Calculated properties

HgSc3NaSbAs3 (R3m) by vdW-DF-C09 => reciprocal of the direction-averaged inverse hole effective mass 0.607 m_0
In<sub>2</sub>GaAl<sub>3</sub>P<sub>6</sub> (Cm, #8) by PW91 => reciprocal of the direction-averaged inverse hole effective mass 0.264 m_0
Li<sub>4</sub>SSe (R-3m, #166) by DFT-LDA => reciprocal of the direction-averaged inverse hole effective mass 0.625 m_0
CsAg<sub>2</sub>Cl<sub>2</sub>I (P2<sub>1</sub>/m, #11) by DFT (PBEsol) (remark: doubtful) => reciprocal of the direction-averaged inverse hole effective mass 1.793 m_0
YScTa2O8 (P2) by DFT (PBEsol) (remark: doubtful) => reciprocal of the direction-averaged inverse hole effective mass 2.872 m_0
Hf<sub>3</sub>ZrSe<sub>6</sub>S<sub>2</sub>, 2D sheet by DFT (PBE) => reciprocal of the direction-averaged inverse hole effective mass 0.191 m_0, mixing enthalpy ΔH<sub>mix</sub> with respect to Hf<sub>3</sub>ZrS<sub>8</sub> and Hf<sub>3</sub>ZrSe<sub>8</sub> in the same 2D structure -1.267 meV/atom
CsRbCd<sub>2</sub>Br<sub>6</sub> (Fm-3m, #225) by DFT (PBEsol) (remark: doubtful) => reciprocal of the direction-averaged inverse hole effective mass 0.469 m_0
MgHg3Ge2Se8 (C2) by optB88-vdW => reciprocal of the direction-averaged inverse hole effective mass 0.183 m_0, mixing enthalpy with respect to I-4 Hg<sub>2</sub>GeSe<sub>4</sub> and I-4 Mg<sub>2</sub>GeSe<sub>4</sub> -0.596 meV/atom
PbHg<sub>2</sub>SeTe<sub>2</sub> (Cm, #8) by r2SCAN meta-GGA => reciprocal of the direction-averaged inverse hole effective mass 0.535 m_0
W<sub>3</sub>MoSe<sub>3</sub>S<sub>3</sub>Te<sub>2</sub> (Pm, #6) by PBE+D3(BJ) => reciprocal of the direction-averaged inverse hole effective mass 0.881 m_0, mixing enthalpy with respect to Pm W<sub>3</sub>MoS<sub>6</sub>Te<sub>2</sub> and Pm W<sub>3</sub>MoSe<sub>6</sub>Te<sub>2</sub> 13.09 meV/atom
3R-MoSe<sub>2</sub>, 2D sheet, 1-layer-thick film by rVV10 => reciprocal of the direction-averaged inverse hole effective mass 0.669 m_0
NiTiCl<sub>6</sub> (R3, #146), 2D sheet, number of layers: 2 by DFT-LDA (remark: doubtful) => reciprocal of the direction-averaged inverse hole effective mass 2.581 m_0